DFT results

compound  symmetry  case  functional  remark  result
YCo2SiP  I4mm, No. 107  -  SevenNet-l3i5 (machine-learned potential)  -  bulk modulus B0 143 GPa
Ga2Al3Sb5  R3m, No. 160  4 GPa  PBEsol  doubtful  average high-frequency dielectric constant 13.23; zero-frequency electronic refractive index (directional average) 3.637